{"formula": "ordered Hf0.5Zr0.5O2", "sg": "Pc, no. 7", "case": "B hopping between interstitial positions, an ordered alloy, path: the lowest for long-range travel along one line, charge +3", "xc": "r²SCAN", "remark": "a rival form or path lies close; not checked against measurements", "lowest principal value of the saddle's elastic dipole less the ground state's orientation average (positive if it expands the crystal) [eV]": -8.6, "middle principal value of the saddle's elastic dipole less the ground state's orientation average (positive if it expands the crystal) [eV]": -2.1, "highest principal value of the saddle's elastic dipole less the ground state's orientation average (positive if it expands the crystal) [eV]": 5.9}
{"formula": "amorphous indium gallium zinc oxide with an atomic ratio of In:Ga:Zn = 4:1:1", "case": "In atom (neighbours O at 2.03, 2.06, 2.11, 2.18 and 2.28 Å; nearest metal Ga at 3.30 Å; 2.76 Å from the defect) at interstitial H (charge +1; as a hydroxyl; nearest metals In at 2.7 Å, Ga at 2.7 Å, In at 2.7 Å, In at 2.8 Å and In at 2.9 Å)", "xc": "HSE06 ΔSCF on r2SCAN geometries", "remark": "not checked against measurements; a learned potential made the glass; without the cell's charged background, about 0.2 eV higher per unit of positive charge", "core-level In 3d binding-energy shift (relative to its element's mean in the defect-free film) [eV]": 0.53}
{"formula": "gaseous POBr⁻", "case": "doublet, anion of: bromooxophosphorus", "xc": "ωB97X-D3(BJ)", "Hirshfeld charge on the P atom [e]": -0.09, "Hirshfeld charge on the O atom [e]": -0.46, "Hirshfeld charge on the Br atom [e]": -0.44, "Hirshfeld spin population on the P atom": 0.71, "Hirshfeld spin population on the O atom": 0.23, "Hirshfeld spin population on the Br atom": 0.06}
{"formula": "an isolated pair of neutral P and Au atoms", "case": "lowest electronic state found, relative to the separate atoms", "xc": "scalar-relativistic LDA", "remark": "not checked against measurements", "interaction energy (2 Å apart) [eV]": -3.343}
{"formula": "amorphous Al2O3 film surface with an areal OH density of 7.2/nm²", "case": "tricarbonyl(cycloheptatriene)molybdenum adsorbed on a full inhibitor layer of acetic acid (bound by AcOH + OH* → C2H3O2* + H2O; 5.4 per nm²), less one molecule per cell,, slab cell with a surface area of 1.11 nm²", "xc": "optB88-vdW//r2SCAN+rVV10", "remark": "not checked against measurements; one patch of a glass that a learned potential made; the reference layer relaxed to a lower form; the slab has a lower form", "molecular adsorption energy (negative if bound) [eV]": -1.06}
{"formula": "gas-phase ion-pair formation e⁻ + NHiPr → iPr⁺ + NH⁻ + e⁻", "case": "parent molecule: isopropylaminyl radical", "xc": "CCSD(T)//ωB97X-D3(BJ)", "remark": "not checked against measurements", "thermochemical threshold energy at 0 K [eV]": 10.39}
{"formula": "CCHCHCHCCHCHC* dissociation into CCHCHCHC* and CHCHC* on I-precovered Rh(111) (3.0 I/nm²)", "case": "lateral cell area: 1.01 nm²", "xc": "optB88-vdW//rev-vdW-DF2", "remark": "the same calculation in rev-vdW-DF2 missed its lab check on clean surfaces' barriers", "activation barrier from the adsorbed reactant [eV]": 1.11, "reverse activation barrier from the separately adsorbed products [eV]": 1.48, "energy of the transition state less that on the clean surface, both relative to the gas [eV]": 0.61}
{"formula": "H interstitial at Si3N4/polar Al0.25Ga0.75N interfaces", "case": "5.8 Å into the Al0.25Ga0.75N from interface 2, the N face, (000-1), of Al0.25Ga0.75N against Si3N4, bonded to 1 N at charge +1, bonded to 3 Al at charge -1, Fermi level at the VBM of Al0.25Ga0.75N, against H2 molecules", "xc": "HISS", "remark": "one site in one model; the H stays a proton, with its electrons on the stack's own atoms; not checked against measurements", "formation energy (charge 0) [eV]": 2.95}